compound  symmetry  case  method  workfunction [eV]
(101̄0)-oriented Co₃FeSc₂ surface  P6₃/mmc  film 4.2 angstroms in thickness  PBEsol+SOC  3.35
(101̄0)-oriented GaY₆As₂ surface  P6̄2m  film 20.3 angstroms in thickness  r²SCAN  2.95
V₂PtS₆  C2/m  nanosheet, number of layers: 2  r²SCAN  5.64
Ti4C2SSe  P-6m2  (11-20) surface, 8.0 Å film  BEEF-vdW  4.21